First-principles data

LAK predicts that Ca3Sc2O6 in No. 139 (using the Ca3Al2O6 cell parameters) has an electron effective mass of 0.72 m_e.
DFT-PBEsol gives NaCu2VS4 in No. 111 (uniaxial strain ε = +2.4% along [110]) an electron effective mass of 2.70 m_e.
MACE-MPA-0 (machine-learned potential) predicts that Hg4P2BrCl in No. 82 has a lowest optical phonon at the zone centre (negative if imaginary) of -41.02 cm⁻¹.
DFT-r2SCAN gives SnGeSi4C4 in Cm (-1.2% biaxial strain in the (010) plane) a longest distance from Ge to its first shell of neighbours of 2.292 Å and a strain normal to the (010) plane of 0.979 %.